Computed values

| Compound | System | Functional | Remark | Bulk energy of the parent phase with respect to monoclinic P21/c bulk [meV per cation] |
|---|---|---|---|---|
| Pca2_1 HfO<sub>2</sub> (011) slab in vacuum (8 cation layers) | polar c axis, coverage of 1 HF per 37 Å² on each face | r2SCAN+rVV10 | not checked against measurements | 44.8 |
| substrate-free film comprising 5 (111) cation planes of the cubic ZrO<sub>2</sub> crystal (P-43m) | 2 O replaced by NH on each surface per 45 Å² cell | one-shot HSE06 on r2SCAN+rVV10 orbitals and geometries | not checked against measurements | 126.6 |